Simulation summary

DD-PBE0 on HSE06 geometries run on aluminum nitride, Ga-Zn pair (GaAl–ZnAl), charge +1, spin 1, about Cs symmetry, nucleus: N with 3 Al at 1.87 to 1.91 Å and 1 Zn at 1.93 Å, 3.27 Å from the atom with the most spin, mean of 2 alike finished: ¹⁴N Fermi contact hyperfine constant = 2.10 MHz, ¹⁴N dipolar HFCC A_dip (A∥ = A_iso + 2A_dip) = 3.75 MHz, ¹⁴N nuclear quadrupole coupling constant = 1.77 MHz, N↑ − N↓ in the atom's Voronoi cell = 0.174 electrons